Computed values

* Ir₂PdGa₃ (P4/mmm): r2SCAN meta-GGA mean atomic volume 14.1 Å^3/atom
* 1T-vanadium disulfide (P3̄m1): DFT-LDA net magnetic moment μ 0.05 μ_B/atom
* Pt4Cu5 (I4/mmm): MEAM (force field) lowest zone-center optical phonon frequency (negative if imaginary) 74.78 cm⁻¹
* ScInAl (P6̄m2), (112̄0)-oriented surface, 9.3-Å-thick slab: r2SCAN meta-GGA avg. NN distance r_NN 2.846 Å, z_max − z_min of the slab's atomic positions 7.519 Å, smallest interatomic separation 2.682 Å
* SrPd₂P₄ (I4/mmm), (1 0 0)-oriented surface, 3.4-Å-thick slab: PET-OMAD-S (machine-learned potential) specific surface energy 0.86 J m-2
* CoPt₂Cu (R3̄m): EAM (force field) bulk modulus B_0 211 GPa
* indium monosulfide (InS) (Pnnm), point defect Fe_{S}, 1 of 16 replaced: AM05 net μ_spin per cell 2 μB, maximum local spin moment 2.601 μB
* Zr₂N₂O (C2/m), point defect V_{Zr}⁰ (6-fold site), supercell size: 30 atoms: DD-r2SCANH calculated largest energy gap near the Fermi level 0.899 eV, calculated highest occupied to lowest unoccupied eigenvalue gap 0.561 eV, net μ_spin per cell 4 μB, maximum local spin moment 0.777 μB
* MgAu4Zn2Al (R-3m), (10-10) surface, 5.2 Å film: HSE06 hybrid DFT (remark: doubtful: it includes the strain energy of another functional's geometry) specific surface energy 0.73 J m-2
* ordered Ba₀.₈Sr₀.₂Zn (P4/mmm), (1 0 1)-oriented surface, 11.6-Å-thick slab: r2SCAN meta-GGA specific surface energy 0.64 J m-2
* HfPtPd₂ (I4/mmm): PET-OMat-S (machine-learned potential) Voigt–Reuss–Hill shear modulus 77.46 GPa, Hill Young's modulus E_H 204.0 GPa, elastic constant C11 252.5 GPa, elastic constant C12 164.9 GPa, elastic constant C13 141.8 GPa, elastic constant C33 268.4 GPa
* ZrRhPdAl (I4̄m2), (1 0 0)-oriented surface, 8.3-Å-thick slab: AM05 calculated band gap 0.00 eV
* SrMg₄AgZn₂ (R3̄m): HSE06 hybrid DFT formation enthalpy -0.08 eV per atom
* Mg₄Zn₃ (P6₃/m), (101̄1)-oriented surface, 7.7-Å-thick slab: PBEsol+D3(BJ) N(E) within ~0.2 eV of E_F 0.361 states/eV per atom
* Ti₂CrZn (P4/mmm), point defect Mo_{Ti}, 1 of 16 replaced: DFT (PBEsol) N(E) within ~0.4 eV of E_F 0.967 states/eV per atom
* InGaWO₆ (P4̄2₁m), point defect Ga_{W}⁰, supercell size: 36 atoms, reference: pure elements: r2SCAN meta-GGA (remark: doubtful) E_form 7.73 eV